First-principles data

We ran DFT-LDA on Rb₂K₂SeTe (R3m, No. 160) and found that its energy of mixing from Rb4SeTe and K4SeTe in the R-3m structure is 8.539 meV/atom.